Task: estimate the r2SCAN+rVV10//rev-vdW-DF2 result for the reaction CH3OH* → CH2OH* + H* on Mo(110) precovered with 10.7 O per nm² (1.12 nm² cell) (remark: the same calculation in rev-vdW-DF2 missed its lab check on clean surfaces' barriers; the layer has a lower arrangement that the search missed; any barrier to entering the layer is left out).
Answer: TS energy vs. gas-phase reactant 0.01 eV

Task: estimate the optB88-vdW//rev-vdW-DF2 result for the (CH3)2NNH2* → CH3N(CH2)NH2* + H* step on the (0001) facet of Ru precovered with 0.6 p-cymene per nm² (1.59 nm² cell, cymene: p-cymene) (remark: the same calculation in rev-vdW-DF2 missed its lab check on clean surfaces' barriers; any barrier to entering the layer is left out).
Answer: TS energy vs. gas-phase reactant -0.85 eV